Computed values

When the reaction MoCl5* → MoCl4* + Cl* on Mo(321) precovered with 7.2 Cl per nm² (1.11 nm² cell) is calculated with optB88-vdW//rev-vdW-DF2 (remark: this method puts whole depositions too far uphill; the layer rearranges into a higher form than its reference, and a lower one may exist; an adsorbed state may be short-lived; it may split as it lands), the reaction energy (each species adsorbed separately) is -1.79 eV.

When the reaction Al(CH3)2* → AlCH3* + CH3* (decomposition of an adsorbed fragment; the group's CH3 moves to a surface Ge atom that is three or more bonds from its site, and its Al atom bonds to a surface Ge atom that is two bonds from its site) at the two atoms of one dimer (Ge-Al(CH3)2 and Ge-CH3) on (001)-(2×1) surface of Ge, clean away from the reaction site (in-plane supercell area 2.56 nm²) is calculated with rev-vdW-DF2//r²SCAN+rVV10 (remark: not checked against measurements), the reaction energy (to the product, at the best site found) is -0.43 eV.

We ran rev-vdW-DF2//r²SCAN+rVV10 on the reaction O-AlMe(OiPr)* + NH2 → O-AlMe(OCMe2)* + NH3 (hydrogen abstraction by a radical; following O-H* + AlMe2(OiPr) → O-AlMe(OiPr)* + CH4; the grafted Al is bonded to one O and one OH of the surface) on hydroxylated α-cristobalite SiO₂(101) (single silanols, 4.9 OH/nm²) (A_cell = 1.63 nm²) (remark: not checked against measurements; other bonds change too) and found that its reaction energy (from the separated reactants to the separated products) is -0.67 eV, its reaction energy (from the separated reactants to the adsorbed products, before desorption) is -1.79 eV and its desorption energy of the gaseous product is 1.12 eV.

We ran RPBE//rev-vdW-DF2 on the reaction H₂* + F* → HF* + H* on Rh(111) precovered with 11.9 F per nm² (slab cell with a surface area of 1.01 nm²) (remark: not checked against measurements; an adsorbed state may be short-lived) and found that its reaction energy (each species adsorbed separately) is -1.91 eV.

When the reaction Hf(HN(CH3)2)(N(CH3)2)2(NH2)(Cp)* → Hf(N(CH3)2)2(NH2)(Cp)* + HN(CH3)2* on Hf/N-terminated HfN(100) is calculated with r²SCAN+rVV10//rev-vdW-DF2 (remark: this method puts whole depositions too far uphill), the reaction energy (each species adsorbed separately) is -1.01 eV.

We ran HSE06-D3(BJ)//r²SCAN+rVV10 on the etch step F(g) → F (on the site's own Ge), with the surface's Ge-F parted, and Si-F formed (the first reaction of F• near the Ge-Si back bond of (*Si)GeF3; once the site has reacted with 2 F2) on Si₀.₅Ge₀.₅(100) 2×1 with a single F bonded to each dimer atom (initial bond lengths at one Ge site: Ge–F 1.70, 1.74, 1.75 Å, Ge–Si 2.38 Å, cell area 1.22 nm²) (remark: not checked against measurements; its electronic state is in doubt; one random arrangement of the alloy) and found that its reaction energy (from the separated reactants to the product) is -3.28 eV.

When the reaction Si-C + H2S → Si-SH + H-C of one molecule with one Si-C bond in OSG network (SiCOH) of composition Si₃₂C₁₆O₄₈H₃₂ whose bridging units are 25% CH₂ (at one 1.85 Å Si–C linkage selected for a low-energy saddle point, target Si bonded to 2 O and 2 C, leaving C to 2 H and 2 Si, with Si–C–X angles of 106°, 111° and 114°) is calculated with rev-vdW-DF2 on r²SCAN+rVV10 geometries (remark: the same calculation in r2SCAN+rVV10 missed its lab check on reaction energies; the glass is a bond-switching model), the reaction energy (from the free gas and the empty glass, negative if favourable) is 0.45 eV.

We ran r²SCAN+rVV10//rev-vdW-DF2 on CHC* → C2* + H* on the Al-terminated D0₂₃ ZrAl₃(110) surface (remark: not checked against measurements) and found that its reaction energy (each species adsorbed separately) is 0.37 eV.

We ran rev-vdW-DF2 on the reaction Ti(CH3)Cp2* → TiCp2* + CH3* on Si/Ti-terminated C54-TiSi2(131) (axes a < b < c) (remark: this method puts whole depositions too far uphill; an adsorbate's ring lies on the surface, and has nearly left its metal) and found that its reaction energy (each species adsorbed separately) is -0.69 eV.

We ran HSE06-D3(BJ)//r²SCAN+rVV10 on the reaction OH* + AcOH → OAc* + H2O (surface group's replacement) on hydroxylated hexagonal La2O3(0001), with 10.0 OH per nm² (1.20 nm² cell) (remark: not checked against measurements; the product isn't quite the equation's) and found that its reaction energy (from the separated reactants to the separated products) is -0.88 eV, its reaction energy (from the separated reactants to the adsorbed products, before desorption) is -1.29 eV and its desorption energy of the gaseous product is 0.42 eV.

When the reaction Ge-Ge + HCl → Ge-Cl + H-Ge of one molecule with one Ge-Ge bond in non-crystalline GeSe (one 2.6 Å site chosen for a low transition-state energy, attacked Ge having 3 Se and 1 Ge nearest neighbours, leaving Ge having 2 Se and 1 Ge, at angles of 92° and 93° to the bond) is calculated with r²SCAN on r²SCAN+rVV10 geometries (remark: the same calculation in r2SCAN+rVV10 missed its lab check on reaction energies; a learned potential made the glass; the attacked bond doesn't fully break), the reaction energy (from the free gas and the empty glass, negative if favourable) is 0.57 eV.

When the etch step *TaOCl2 + *Cl → TaOCl3(g) (the Ta is an adatom, and takes Cl from the terrace) on Cl-covered Ta(110) (4.9 Cl atoms per nm² on the terrace) (1.23 nm² slab cell) is calculated with rev-vdW-DF2//r²SCAN+rVV10 (remark: not checked against measurements), the reaction energy (to the separated products) is 3.94 eV, the reaction energy (to the adsorbed products, before desorption) is 0.31 eV and the desorption energy of the gaseous product is 3.63 eV.

When the reaction HI* → H* + I* on Ru(0001) precovered with 1.9 (Cp) per nm² (1.59 nm² cell) is calculated with rev-vdW-DF2 (remark: not checked against measurements), the reaction energy (each species adsorbed separately) is -2.28 eV.

We ran rev-vdW-DF2 on the loss of one H atom from adsorbed CH₃OH to the Ir(111) surface, leaving CH₃O* and H*, at an oxygen precoverage of 9.7 atoms per nm² (slab cell with a surface area of 1.03 nm²) (remark: not checked against measurements; the layer rearranges into a higher form than its reference, and a lower one may exist; the search may have missed a lower arrangement of the layer) and found that its reaction energy (each species adsorbed separately) is 1.01 eV.

When the reaction SiBrI* → SiI* + Br* on Sc/Si-terminated ScSi(010) (axes c < a < b) is calculated with optB88-vdW//rev-vdW-DF2 (remark: not checked against measurements), the reaction energy (each species adsorbed separately) is -1.72 eV.

When CH₂NCH* → CHNCH* + H* on Pt(111) is calculated with optB88-vdW//rev-vdW-DF2 (remark: not checked against measurements), the reaction energy (each species adsorbed separately) is 0.18 eV.

When the reaction Hf(N(CH3)2)3(Cp)* → Hf(N(CH3)2)3* + (Cp)* on Si-terminated HfSi(210) (axes b < c < a) is calculated with rev-vdW-DF2 (remark: this method puts whole depositions too far uphill), the reaction energy (each species adsorbed separately) is -1.59 eV.

We ran optB88-vdW//rev-vdW-DF2 on the reaction AlH(CH3)2* → AlH(CH3)* + CH3* on Al/Ni-terminated NiAl(110) precovered with 2.4 dmap per nm² (1.64 nm² cell, dmap: 1-dimethylamino-2-propoxide) (remark: this method puts whole depositions too far uphill; the layer rearranges into a higher form than its reference, and a lower one may exist; an adsorbed state may be short-lived; the layer rearranges into a lower form than its reference; the layer has a lower arrangement that the search missed) and found that its reaction energy (each species adsorbed separately) is -0.13 eV.

When the reaction HCl* + O* → OH* + Cl* on Al/Cu-terminated η2-CuAl(001) (axes b < c < a) is calculated with rev-vdW-DF2 (remark: not checked against measurements), the reaction energy (each species adsorbed separately) is -1.60 eV.

We ran rev-vdW-DF2//r²SCAN+rVV10 on the reaction SiH2Cl2 → SiH2Cl* + Cl* (dissociative adsorption) on adsorbate-free anatase TiO₂(101) (A_cell = 1.16 nm²) (remark: not checked against measurements; other bonds change too) and found that its reaction energy (from the separated reactants to the product) is -1.18 eV.

We ran optB88-vdW//rev-vdW-DF2 on the reaction SiF3I* → SiF2I* + F* on Ni/Si-terminated NiSi(010) (axes b < a < c) (remark: not checked against measurements) and found that its reaction energy (each species adsorbed separately) is -0.99 eV.

We ran r²SCAN+rVV10 on the etch step *ReF4 + *F → ReF5(g) (the Re is an adatom, and takes F from the terrace) on F-covered Re(0001) (8.6 F atoms per nm² on the terrace) (1.05 nm² slab cell) (remark: not checked against measurements; the open-shell product is less sure; the reference surface relaxed to a lower form; the surface rearranged as it relaxed) and found that its reaction energy (to the separated products) is 3.77 eV and its desorption energy of the gaseous product is 3.69 eV.

When the ligand transfer F* + In(CH3)3 → CH3* + InF(CH3)2, which hands CH3 to a top Zr atom (originally bonded to 6 F) on beta-ZrF₄ (1̄11) (1.80 nm² slab cell) is calculated with ωB97M-V//r²SCAN+rVV10 (remark: not checked against measurements), the reaction energy (from the separated reactants to the separated products) is 1.19 eV, the reaction energy (from the separated reactants to the adsorbed products, before desorption) is -0.96 eV and the desorption energy of the gaseous product is 2.15 eV.

We ran r²SCAN+rVV10//rev-vdW-DF2 on Ta(CH₃)NCl₂* dissociation into Ta(CH₃)Cl₂* and N* on the N-terminated ε-TaN(101̄1) surface (remark: this method puts whole depositions too far uphill) and found that its reaction energy (each species adsorbed separately) is 0.80 eV.